First-principles data

Sb5Se5S2 (C2/m), (100) surface, 6.6 Å film / DFT-HSE06 (remark: doubtful) / density of states within about 0.2 eV of the Fermi level: 0.226 states/eV per atom
Cu1 P1 Y1(11-20) slab (P-6m2, hexagonal), 5.8 Å film / v2-sregTM / density of states within about 0.2 eV of the Fermi level: 0.500 states/eV per atom